Calculated properties

Within HSE06, a nearest-neighbor Sc(Ga)–Va(N) pair in gallium nitride (GaN) (charge q = -1, electron spin 1, symmetry ≈ Cs) (remark: the ground state is unsure) is found to have a total gallium spin population of 0.94 electrons, a total nitrogen spin population of 0.58 electrons and a total scandium spin population of 0.48 electrons.
Within PBEsol on HSE06 geometries, a nearest-neighbor Li(Ga)–Ti(Ga) pair in β-gallium oxide (C2/m) (charge +1, spin 1, on the Ga site with 4 O at a mean 1.84 Å and the Ga site with 6 O at a mean 2.00 Å, about C1 symmetry) is found to have a total gallium spin population of -0.03 electrons, a total lithium spin population of -0.01 electrons, a total oxygen spin population of 2.04 electrons and a total titanium spin population of 0.00 electrons.